Simulation summary

DFT-r2SCAN run on hexagonal La₃IrGa₃Ge₂ in #189 finished: La 5d PDOS at EF (states/eV/La atom) = 0.44, La 4f PDOS at EF (states/eV/La atom) = 0.054, Ir 5d PDOS at EF (states/eV/Ir atom) = 0.27, Ga 4s PDOS at EF (states/eV/Ga atom) = 0.042, Ga 4p PDOS at EF (states/eV/Ga atom) = 0.17, Ge 4s PDOS at EF (states/eV/Ge atom) = 0.027